{"compound": "m-HfO2(010) between Pt(111) electrodes", "system": "Hf atom (bonded to 7 O at 2.08 to 2.22 Å; 1.9 Å from the defect's centre; 5.1 Å into the monoclinic HfO2(010) from the electrode's outer plane) at an O vacancy (4.1 Å into the monoclinic HfO2(010) from the electrode's outer plane) in a stack", "method": "DFT-r2SCAN", "remark": "one small model of the interface; atoms move off their sites; the defect has rebonded away from its first site", "topological (Bader) charge of Hf in the ground state [e]": 2.73, "electron accumulation on the atom upon its core ionization, counted over bands within approx. 1 eV of the Fermi level": 0.23}
{"compound": "clean (-111) face of HfO2 in the monoclinic phase", "system": "surface Hf atom (bonded to 6 O, and to I of the adsorbate; 1.3 Å below the adsorbate-free surface's top heavy atom) beside reacted HI (split into I (on Hf) and H (on O)), adsorbed at an areal density of 0.76/nm²", "method": "r2SCAN on r2SCAN+rVV10 geometries", "remark": "other products may be lower", "Q_Bader of Hf (ground state) [e]": 2.58, "final-state partial charge on Hf from Bader analysis, including the charge of the core hole [e]": 2.65}